Simulation summary

Task: estimate the DFT (r2SCAN) result for a magnesium-on-scandium substitution (3-fold site) in orthorhombic Sc3P (scandium phosphide) (Pnma) (on 1 of 24 sublattice sites).
Answer: substitution energy 0.71 eV

Task: estimate the DFT (LDA) result for a cadmium-on-copper substitution in tetragonal CuAlSe2 (copper aluminum selenide) (P4_2/m) (on 1 of 8 sublattice sites) (remark: doubtful: it includes the strain energy of another functional's geometry).
Answer: substitution energy 0.62 eV

Task: estimate the hybrid DFT (HSE06) result for a zinc-on-germanium substitution in hexagonal LaAuGe (lanthanum gold germanide) (P-6m2) (on 1 of 12 sublattice sites).
Answer: substitution energy 0.78 eV

Task: estimate the DFT-PBEsol result for a gallium-on-zinc substitution (7-fold site) in hexagonal La2Zn6Ge3 (lanthanum zinc germanide) (P-62m) (on 1 of 18 sublattice sites).
Answer: substitution energy 0.30 eV

Q: What does hybrid DFT (HSE06) give for a strontium-on-barium substitution in hexagonal LiBaAs (lithium barium arsenide) (P-6m2) (on 1 of 8 sublattice sites) (remark: doubtful: it includes the strain energy of another functional's geometry)?
A: The substitution energy is 0.15 eV.

Q: What does SevenNet-0+D3(BJ) (machine-learned potential) give for Sb substituting for Zn in Ba2ZnO2Cl2 (C2/m) (1 in 6)?
A: The substitution energy is 0.94 eV.

Task: estimate the DFT-PBEsol result for a tin-on-silicon substitution in tetragonal ZnIn6SiN8 (P-42m) (on 1 of 4 sublattice sites).
Answer: substitution energy 2.77 eV

Task: estimate the DFT (LDA) result for a lead-on-tin substitution (site 1 of 2) in trigonal HfZrSn2Se8 (hafnium zirconium tin selenide) (P3m1) (on 1 of 6 sublattice sites) (remark: doubtful: it includes the strain energy of another functional's geometry).
Answer: substitution energy 1.04 eV

Q: What does hybrid DFT (HSE06) give for a cobalt-on-copper substitution (12-fold site) in rhombohedral Cu-Al compound Cu7Al6 (R-3m) (on 1 of 28 sublattice sites) (remark: doubtful: it includes the strain energy of another functional's geometry)?
A: The substitution energy is 0.28 eV.

Task: estimate the DFT (r2SCAN) result for a germanium-on-silicon substitution (site 2 of 4) in orthorhombic HfTi4Mo3Si8 (hafnium titanium molybdenum silicide) (Pmm2) (on 1 of 16 sublattice sites) (remark: doubtful: it includes the strain energy of another functional's geometry).
Answer: substitution energy 0.12 eV

Q: What does DFT (r2SCAN) give for Ca substituting for In in rock-salt InP (Fm-3m) (1 in 16)?
A: The substitution energy is -1.91 eV.

Task: estimate the hybrid DFT (HSE06) result for a mercury-on-indium substitution in cubic In-Ga compound InGa2 (Fd-3m) (on 1 of 8 sublattice sites) (remark: doubtful).
Answer: substitution energy 0.02 eV

Q: What does WC give for a selenium-on-sulfur substitution in monoclinic KNa2PO3S (Cm) (on 1 of 4 sublattice sites) (remark: doubtful: it includes the strain energy of another functional's geometry)?
A: The substitution energy is 0.41 eV.

Task: estimate the DFT (r2SCAN) result for Ti substituting for Ta (site 2 of 2) in ZrTa4C5 (I4/mmm) (1 in 20).
Answer: substitution energy -0.97 eV

Task: estimate the DFT-PBEsol result for a lead-on-yttrium substitution (6-fold site) in X2-Y2SiO5 (on 1 of 8 sublattice sites).
Answer: substitution energy 7.65 eV

Q: What does PET-OMat-S (machine-learned potential) give for a tantalum-on-zirconium substitution (next to 3 S and 3 Se) in a sheet of Zr2TiS3Se3 (on 1 of 6 sublattice sites)?
A: The substitution energy is 1.53 eV.

Task: estimate the hybrid DFT (HSE06) result for Si substituting for In in Mg2Ni3In3 (P63/mcm) (1 in 12) (remark: doubtful: it includes the strain energy of another functional's geometry).
Answer: substitution energy -0.16 eV

Q: What does hybrid DFT (HSE06) give for an arsenic-on-tin substitution in tetragonal In2SnS (indium tin sulfide) (I-42d) (on 1 of 8 sublattice sites) (remark: doubtful: it includes the strain energy of another functional's geometry)?
A: The substitution energy is -0.13 eV.

Task: estimate the rev-vdW-DF2 result for a calcium-on-barium substitution in orthorhombic Ba2Au4Sn3Sb (barium gold tin antimonide) (C222) (on 1 of 6 sublattice sites) (remark: doubtful: it includes the strain energy of another functional's geometry).
Answer: substitution energy 0.87 eV

Task: estimate the DFT (r2SCAN) result for a germanium-on-oxygen substitution (4-fold site) in orthorhombic YTiO3 (on 1 of 24 sublattice sites).
Answer: substitution energy 8.52 eV

Task: estimate the DFT (LDA) result for a silver-on-gallium substitution in zincblende GaN (F-43m) (on 1 of 16 sublattice sites) (remark: doubtful: it includes the strain energy of another functional's geometry).
Answer: substitution energy 5.83 eV

Task: estimate the rev-vdW-DF2 result for a tin-on-bismuth substitution in triclinic Sr2HgPBi (P-1) (on 1 of 6 sublattice sites) (remark: doubtful: it includes the strain energy of another functional's geometry).
Answer: substitution energy 0.42 eV

Q: What does MACE-MPA-0 (machine-learned potential) give for a cadmium-on-yttrium substitution (site 1 of 2) in cubic Y2O3 (on 1 of 16 sublattice sites)?
A: The substitution energy is 6.81 eV.

Task: estimate the DFT (LDA) result for an iridium-on-ruthenium substitution (next to 3 Sb and 6 U) in hexagonal URuSb (uranium ruthenium antimonide) (P-62m) (on 1 of 9 sublattice sites) (remark: doubtful: it includes the strain energy of another functional's geometry).
Answer: substitution energy -0.28 eV